Computed values

Q: What does ωB97M-V//ωB97X-D3(BJ) give for gaseous GeS (name: germanium monosulfide)?
A: The ΔE_relax (cation, neutral geometry → cation geometry) is -0.28 eV and the change in anion energy upon geometry optimization from the neutral structure is -0.13 eV.